First-principles data

formula; space group; case; theory; remark; electron affinity [eV]; experimental value
Nd3RuO7; Amm2; (100) surface, ending in 2 O over NdRu, from the bulk band edges; DFT (r2SCAN); 4f levels left out; 4.25; -
Na2VO8P2; P2_1/c; (100) surface, terminated by O (out of NaO), with Na (out of NaO) and OP beneath, from the bulk band edges; r2SCAN+U; -; 4.09; -
barium manganese oxide BaMn2O3; Immm; (001) surface, BaO-terminated, with Mn beneath, from the bulk band edges; hybrid DFT (HSE06); -; 0.21; -
zinc molybdenum oxide ZnMo2O4; Fd-3m; (110) surface, terminated by half a plane of MoO2, with ZnMoO2, MoO2 and ZnMoO2 beneath, from the bulk band edges; hybrid DFT (HSE06); -; 2.08; -
rubidium platinum sulfide Rb2PtS2; Immm; (001) surface, Rb-terminated, with PtS2 beneath, from the bulk band edges; hybrid DFT (HSE06); The ionisation energy lies outside the usual range, so it may be wrong; -0.13; -
silver mercury tin sulfide Ag2HgSnS4; I-42m; (110) surface, terminated by half a plane of Ag, with S beneath, from the bulk band edges; hybrid DFT (HSE06); -; 5.83; -
CoTa2O6; P42/mnm; (110) surface, ending in 2 O over O, from the bulk band edges; r2SCAN+U; -; 4.44; -
half-Heusler BiNiY; F-43m; (100) surface, YBi-terminated, with Ni beneath, from the bulk band edges; hybrid DFT (HSE06); -; 3.03; -
wurtzite zinc selenide; -; (11-20) surface, ZnSe-terminated, with ZnSe beneath, from the bulk band edges; DFT (r2SCAN); -; 3.97; ZnSe (F-43m): electron affinity 4.09 eV (300 K)
barium arsenide BaAs2; Pc; (011) surface, As-terminated, with Ba beneath, from the bulk band edges; hybrid DFT (HSE06); -; 3.14; -
AuV2S4; Imm2; (010) surface, ending in half a plane of Au over 2 S, from the bulk band edges; DFT (r2SCAN); -; 4.69; -
rock-salt calcium sulfide; -; (210) surface, terminated by half a plane of CaS, with CaS beneath, from the bulk band edges; DFT (r2SCAN); -; 2.32; -